Calculated properties

When pseudomorphic Pb on monolayer WS2 is calculated with r²SCAN+rVV10 (remark: this method missed its lab check on wetting), the formation energy per atom of monolayer 1 relative to the unstrained bulk metal (negative = wetting) is 0.54 eV, the energy cost per atom of growing monolayer 2 from strain-free bulk metal is 0.10 eV, the energy cost per atom of growing monolayer 3 from strain-free bulk metal is 0.19 eV, the surface energy change Δγ at 1 ML, with the film metal referenced to its bulk is 0.99 J m-2 and the cohesive energy per atom of the first monolayer on the substrate, including film–substrate bonding, vs. free atoms (positive = bound) is 2.56 eV.
When a pseudomorphic V overlayer on fcc Co(100) is calculated with GGA-PBEsol (remark: the same calculation in r2SCAN+rVV10 missed its lab check on wetting), the formation energy per atom of monolayer 1 relative to the unstrained bulk metal (negative = wetting) is 0.04 eV, the energy cost per atom of growing monolayer 2 from strain-free bulk metal is -0.14 eV, the surface energy change Δγ at 1 ML, with the film metal referenced to its bulk is 0.11 J m-2 and the energy cost per atom of placing the first monolayer in the second layer, with the substrate's top layer above it is -0.23 eV.
We ran r²SCAN+rVV10 on pseudomorphic rhenium on gold (111) (remark: this method missed its lab check on wetting) and found that its formation energy per atom of monolayer 1 relative to the unstrained bulk metal (negative = wetting) is 2.16 eV, its energy cost per atom of growing monolayer 2 from strain-free bulk metal is -0.81 eV, its energy cost per atom of growing monolayer 3 from strain-free bulk metal is 0.52 eV, its surface energy change Δγ at 1 ML, with the film metal referenced to its bulk is 4.75 J m-2, its cohesive energy per atom of the first monolayer on the substrate, including film–substrate bonding, vs. free atoms (positive = bound) is 5.80 eV and its energy cost per atom of placing the first monolayer in the second layer, with the substrate's top layer above it is -0.67 eV.
When pseudomorphic cobalt on tantalum (110) is calculated with r²SCAN+rVV10 (remark: this method missed its lab check on wetting; the reference is hcp Co, though this method puts fcc lower), the formation energy per atom of monolayer 1 relative to the unstrained bulk metal (negative = wetting) is 0.03 eV, the energy cost per atom of growing monolayer 2 from strain-free bulk metal is 0.34 eV, the energy cost per atom of growing monolayer 3 from strain-free bulk metal is 0.46 eV and the surface energy change Δγ at 1 ML, with the film metal referenced to its bulk is 0.07 J m-2.
We ran RPBE on a pseudomorphic W overlayer on clean TaC(100) (remark: the same calculation in r2SCAN+rVV10 missed its lab check on wetting) and found that its formation energy per atom of monolayer 1 relative to the unstrained bulk metal (negative = wetting) is 1.82 eV, its energy cost per atom of growing monolayer 2 from strain-free bulk metal is -0.32 eV, its energy cost per atom of growing monolayer 3 from strain-free bulk metal is 0.30 eV, its surface energy change Δγ at 1 ML, with the film metal referenced to its bulk is 2.93 J m-2 and its cohesive energy per atom of the first monolayer on the substrate, including film–substrate bonding, vs. free atoms (positive = bound) is 5.84 eV.
When pseudomorphic palladium on ruthenium (0001) is calculated with GGA-PBEsol (remark: the same calculation in r2SCAN+rVV10 missed its lab check on wetting), the formation energy per atom of monolayer 1 relative to the unstrained bulk metal (negative = wetting) is -0.50 eV, the energy cost per atom of growing monolayer 2 from strain-free bulk metal is 0.03 eV, the energy cost per atom of growing monolayer 3 from strain-free bulk metal is 0.03 eV, the surface energy change Δγ at 1 ML, with the film metal referenced to its bulk is -1.28 J m-2, the cohesive energy per atom of the first monolayer on the substrate, including film–substrate bonding, vs. free atoms (positive = bound) is 4.94 eV and the energy cost per atom of placing the first monolayer in the second layer, with the substrate's top layer above it is 1.01 eV.
We ran r²SCAN+rVV10 on pseudomorphic gold on iron (100) (remark: this method missed its lab check on wetting) and found that its formation energy per atom of monolayer 1 relative to the unstrained bulk metal (negative = wetting) is -0.59 eV, its energy cost per atom of growing monolayer 2 from strain-free bulk metal is -0.04 eV, its energy cost per atom of growing monolayer 3 from strain-free bulk metal is 0.06 eV, its surface energy change Δγ at 1 ML, with the film metal referenced to its bulk is -1.16 J m-2, its cohesive energy per atom of the first monolayer on the substrate, including film–substrate bonding, vs. free atoms (positive = bound) is 4.41 eV and its energy cost per atom of placing the first monolayer in the second layer, with the substrate's top layer above it is 1.02 eV.
When pseudomorphic tungsten on iridium (110) is calculated with GGA-PBEsol (remark: the same calculation in r2SCAN+rVV10 missed its lab check on wetting), the formation energy per atom of monolayer 1 relative to the unstrained bulk metal (negative = wetting) is -0.11 eV, the energy cost per atom of growing monolayer 2 from strain-free bulk metal is 0.49 eV, the energy cost per atom of growing monolayer 3 from strain-free bulk metal is 0.29 eV, the surface energy change Δγ at 1 ML, with the film metal referenced to its bulk is -0.17 J m-2, the cohesive energy per atom of the first monolayer on the substrate, including film–substrate bonding, vs. free atoms (positive = bound) is 9.25 eV and the energy cost per atom of placing the first monolayer in the second layer, with the substrate's top layer above it is -0.70 eV.
We ran r²SCAN+rVV10 on pseudomorphic W on bare TiC(100) (remark: this method missed its lab check on wetting) and found that its formation energy per atom of monolayer 1 relative to the unstrained bulk metal (negative = wetting) is 1.80 eV, its energy cost per atom of growing monolayer 2 from strain-free bulk metal is 0.01 eV, its energy cost per atom of growing monolayer 3 from strain-free bulk metal is 0.47 eV, its surface energy change Δγ at 1 ML, with the film metal referenced to its bulk is 3.09 J m-2 and its cohesive energy per atom of the first monolayer on the substrate, including film–substrate bonding, vs. free atoms (positive = bound) is 6.55 eV.
When pseudomorphic nickel on rhenium (0001) is calculated with GGA-PBEsol (remark: the same calculation in r2SCAN+rVV10 missed its lab check on wetting), the formation energy per atom of monolayer 1 relative to the unstrained bulk metal (negative = wetting) is -0.13 eV, the energy cost per atom of growing monolayer 2 from strain-free bulk metal is 0.34 eV, the energy cost per atom of growing monolayer 3 from strain-free bulk metal is 0.30 eV, the surface energy change Δγ at 1 ML, with the film metal referenced to its bulk is -0.31 J m-2, the cohesive energy per atom of the first monolayer on the substrate, including film–substrate bonding, vs. free atoms (positive = bound) is 5.58 eV and the energy cost per atom of placing the first monolayer in the second layer, with the substrate's top layer above it is 0.64 eV.
We ran r²SCAN+rVV10 on pseudomorphic iron on palladium (100) (remark: this method missed its lab check on wetting; the slab's magnetism may be an artefact) and found that its formation energy per atom of monolayer 1 relative to the unstrained bulk metal (negative = wetting) is 0.16 eV, its energy cost per atom of growing monolayer 2 from strain-free bulk metal is 0.00 eV, its energy cost per atom of growing monolayer 3 from strain-free bulk metal is -0.04 eV, its surface energy change Δγ at 1 ML, with the film metal referenced to its bulk is 0.33 J m-2, its cohesive energy per atom of the first monolayer on the substrate, including film–substrate bonding, vs. free atoms (positive = bound) is 4.73 eV and its energy cost per atom of placing the first monolayer in the second layer, with the substrate's top layer above it is -0.82 eV.
When pseudomorphic osmium on vanadium (100) is calculated with RPBE (remark: the same calculation in r2SCAN+rVV10 missed its lab check on wetting; the slab's magnetism may be an artefact), the formation energy per atom of monolayer 1 relative to the unstrained bulk metal (negative = wetting) is -0.37 eV, the energy cost per atom of growing monolayer 2 from strain-free bulk metal is 1.10 eV, the energy cost per atom of growing monolayer 3 from strain-free bulk metal is 0.38 eV, the surface energy change Δγ at 1 ML, with the film metal referenced to its bulk is -0.65 J m-2, the cohesive energy per atom of the first monolayer on the substrate, including film–substrate bonding, vs. free atoms (positive = bound) is 7.96 eV and the energy cost per atom of placing the first monolayer in the second layer, with the substrate's top layer above it is -0.38 eV.
We ran RPBE on a pseudomorphic Rh overlayer on clean TiC(100) (remark: the same calculation in r2SCAN+rVV10 missed its lab check on wetting) and found that its formation energy per atom of monolayer 1 relative to the unstrained bulk metal (negative = wetting) is 0.34 eV, its energy cost per atom of growing monolayer 2 from strain-free bulk metal is 0.32 eV, its energy cost per atom of growing monolayer 3 from strain-free bulk metal is 0.16 eV, its surface energy change Δγ at 1 ML, with the film metal referenced to its bulk is 0.59 J m-2 and its cohesive energy per atom of the first monolayer on the substrate, including film–substrate bonding, vs. free atoms (positive = bound) is 4.64 eV.
We ran GGA-PBEsol on pseudomorphic Ir on bare WC(0001), ending in W (remark: the same calculation in r2SCAN+rVV10 missed its lab check on wetting) and found that its formation energy per atom of monolayer 1 relative to the unstrained bulk metal (negative = wetting) is -0.82 eV, its energy cost per atom of growing monolayer 2 from strain-free bulk metal is 0.70 eV, its energy cost per atom of growing monolayer 3 from strain-free bulk metal is 0.24 eV, its surface energy change Δγ at 1 ML, with the film metal referenced to its bulk is -1.80 J m-2 and its cohesive energy per atom of the first monolayer on the substrate, including film–substrate bonding, vs. free atoms (positive = bound) is 9.20 eV.
We ran GGA-PBEsol on pseudomorphic Re on Mo(100) (remark: the same calculation in r2SCAN+rVV10 missed its lab check on wetting) and found that its formation energy per atom of monolayer 1 relative to the unstrained bulk metal (negative = wetting) is 0.13 eV, its energy cost per atom of growing monolayer 2 from strain-free bulk metal is 0.26 eV, its energy cost per atom of growing monolayer 3 from strain-free bulk metal is 0.33 eV, its surface energy change Δγ at 1 ML, with the film metal referenced to its bulk is 0.21 J m-2, its cohesive energy per atom of the first monolayer on the substrate, including film–substrate bonding, vs. free atoms (positive = bound) is 8.66 eV and its energy cost per atom of placing the first monolayer in the second layer, with the substrate's top layer above it is -0.12 eV.
When pseudomorphic palladium on tungsten (110) is calculated with RPBE (remark: the same calculation in r2SCAN+rVV10 missed its lab check on wetting; this method wrongly makes the bulk metal magnetic), the formation energy per atom of monolayer 1 relative to the unstrained bulk metal (negative = wetting) is -0.93 eV, the energy cost per atom of growing monolayer 2 from strain-free bulk metal is -0.01 eV, the energy cost per atom of growing monolayer 3 from strain-free bulk metal is 0.13 eV and the surface energy change Δγ at 1 ML, with the film metal referenced to its bulk is -2.07 J m-2.
We ran GGA-PBEsol on pseudomorphic aluminum on ruthenium (0001) (remark: the same calculation in r2SCAN+rVV10 missed its lab check on wetting) and found that its formation energy per atom of monolayer 1 relative to the unstrained bulk metal (negative = wetting) is -0.97 eV, its energy cost per atom of growing monolayer 2 from strain-free bulk metal is -0.15 eV, its energy cost per atom of growing monolayer 3 from strain-free bulk metal is 0.16 eV, its surface energy change Δγ at 1 ML, with the film metal referenced to its bulk is -2.48 J m-2, its cohesive energy per atom of the first monolayer on the substrate, including film–substrate bonding, vs. free atoms (positive = bound) is 4.78 eV and its energy cost per atom of placing the first monolayer in the second layer, with the substrate's top layer above it is 0.21 eV.
We ran GGA-PBEsol on pseudomorphic Ir on Ag(110) (remark: the same calculation in r2SCAN+rVV10 missed its lab check on wetting) and found that its formation energy per atom of monolayer 1 relative to the unstrained bulk metal (negative = wetting) is 2.42 eV, its energy cost per atom of growing monolayer 2 from strain-free bulk metal is -0.54 eV, its surface energy change Δγ at 1 ML, with the film metal referenced to its bulk is 3.34 J m-2, its cohesive energy per atom of the first monolayer on the substrate, including film–substrate bonding, vs. free atoms (positive = bound) is 5.96 eV and its energy cost per atom of placing the first monolayer in the second layer, with the substrate's top layer above it is -0.81 eV.
We ran RPBE on a coherently strained Ti film on clean Ta-terminated θ-TaN(0001) (remark: the same calculation in r2SCAN+rVV10 missed its lab check on wetting) and found that its formation energy per atom of monolayer 1 relative to the unstrained bulk metal (negative = wetting) is -0.32 eV, its energy cost per atom of growing monolayer 2 from strain-free bulk metal is 0.02 eV, its energy cost per atom of growing monolayer 3 from strain-free bulk metal is 0.05 eV, its surface energy change Δγ at 1 ML, with the film metal referenced to its bulk is -0.68 J m-2 and its cohesive energy per atom of the first monolayer on the substrate, including film–substrate bonding, vs. free atoms (positive = bound) is 5.13 eV.
We ran rev-vdW-DF2 on pseudomorphic ruthenium on nickel (110) (remark: the same calculation in r2SCAN+rVV10 missed its lab check on wetting; the program warned about an electronic state) and found that its formation energy per atom of monolayer 1 relative to the unstrained bulk metal (negative = wetting) is 0.72 eV, its energy cost per atom of growing monolayer 2 from strain-free bulk metal is 0.41 eV, its surface energy change Δγ at 1 ML, with the film metal referenced to its bulk is 1.34 J m-2, its cohesive energy per atom of the first monolayer on the substrate, including film–substrate bonding, vs. free atoms (positive = bound) is 6.44 eV and its energy cost per atom of placing the first monolayer in the second layer, with the substrate's top layer above it is -0.35 eV.
We ran r²SCAN+rVV10 on pseudomorphic Co on Cu(100) (remark: this method missed its lab check on wetting; the reference is hcp Co, though this method puts fcc lower) and found that its formation energy per atom of monolayer 1 relative to the unstrained bulk metal (negative = wetting) is 0.50 eV, its energy cost per atom of growing monolayer 2 from strain-free bulk metal is -0.10 eV, its energy cost per atom of growing monolayer 3 from strain-free bulk metal is -0.03 eV and its surface energy change Δγ at 1 ML, with the film metal referenced to its bulk is 1.25 J m-2.
We ran rev-vdW-DF2 on a pseudomorphic Ru overlayer on clean ZrN(100) (remark: the same calculation in r2SCAN+rVV10 missed its lab check on wetting) and found that its formation energy per atom of monolayer 1 relative to the unstrained bulk metal (negative = wetting) is 1.63 eV, its surface energy change Δγ at 1 ML, with the film metal referenced to its bulk is 2.49 J m-2 and its cohesive energy per atom of the first monolayer on the substrate, including film–substrate bonding, vs. free atoms (positive = bound) is 5.53 eV.
When pseudomorphic gold on palladium (111) is calculated with GGA-PBEsol (remark: the same calculation in r2SCAN+rVV10 missed its lab check on wetting), the formation energy per atom of monolayer 1 relative to the unstrained bulk metal (negative = wetting) is -0.36 eV, the energy cost per atom of growing monolayer 2 from strain-free bulk metal is 0.00 eV, the energy cost per atom of growing monolayer 3 from strain-free bulk metal is 0.08 eV, the surface energy change Δγ at 1 ML, with the film metal referenced to its bulk is -0.88 J m-2, the cohesive energy per atom of the first monolayer on the substrate, including film–substrate bonding, vs. free atoms (positive = bound) is 4.09 eV and the energy cost per atom of placing the first monolayer in the second layer, with the substrate's top layer above it is 0.27 eV.
We ran r²SCAN+rVV10 on pseudomorphic osmium on ruthenium (0001) (remark: this method missed its lab check on wetting) and found that its formation energy per atom of monolayer 1 relative to the unstrained bulk metal (negative = wetting) is 0.14 eV, its energy cost per atom of growing monolayer 2 from strain-free bulk metal is -0.01 eV, its energy cost per atom of growing monolayer 3 from strain-free bulk metal is 0.03 eV, its surface energy change Δγ at 1 ML, with the film metal referenced to its bulk is 0.36 J m-2, its cohesive energy per atom of the first monolayer on the substrate, including film–substrate bonding, vs. free atoms (positive = bound) is 8.42 eV and its energy cost per atom of placing the first monolayer in the second layer, with the substrate's top layer above it is -0.16 eV.